Computed values

BaTi2HfO6 (space group Pmn21)
functional: HSE06
theoretical largest spacing between adjacent energy levels near the Fermi level: 2.292 eV
theoretical occupied-unoccupied gap: 2.164 eV
largest local magnetic moment (spin contribution): 0.737 μ_B

Te4 W3 (space group R-3), (10-11) surface plane, 14.1 Å thick film
functional: r²SCAN
mean nearest-neighbour (NN) spacing: 2.706 Å
slab thickness d between the centres of the outermost atoms: 12.66 Å
shortest nearest-neighbor distance: 2.647 Å

Ag1 Cu2 Mg1 (space group I4/mmm)
functional: PET-MAD-S 1.6 (machine-learned potential)
bulk modulus K: 92 GPa

Bi4 Li1 Nb3 O14 (space group C2/c), neutral oxygen vacancy (site 3 of 7), supercell size: 44 atoms, reference: pure elements
functional: WC
remark: doubtful: it includes the strain energy of another functional's geometry
defect formation energy: 4.44 eV